First-principles data

## freestanding (011)-oriented HfO2 thin film 8 cation layers thick, cut from the ferroelectric orthorhombic Pca2_1 phase, polar c axis, 1 O replaced by N on the positive surface and as many H⁺ adsorbed on the negative surface per 37 Å² cell
PBEsol on r2SCAN+rVV10 geometries results
remark: not checked against measurements; sensitive to the arrangement of H
vacuum level at the polarization's positive face minus that at its negative face: 0.27 eV

## freestanding (011)-oriented ZrO2 thin film 8 cation layers thick, cut from the ferroelectric orthorhombic Pca2_1 phase, biaxially strained by -1.5%, positive and negative faces capped with OH⁻ and H⁺ respectively, 1 of each per 37 Å² cell, polar axis [001]
r2SCAN on r2SCAN+rVV10 geometries results
remark: not checked against measurements; sensitive to the arrangement of H
vacuum level at the polarization's positive face minus that at its negative face: 0.89 eV

## freestanding (011)-oriented Hf0.5Zr0.5O2 thin film 8 cation layers thick, cut from the ferroelectric orthorhombic Pca2_1 phase, polar axis c, Hf and Zr in alternate planes, with 1 × (O²⁻ added on the positive face and O²⁻ taken off on the negative face) per 37 Å² cell
PBEsol on r2SCAN+rVV10 geometries results
remark: not checked against measurements; it may have no barrier to the lower form; only metastable
vacuum level at the polarization's positive face minus that at its negative face: 1.32 eV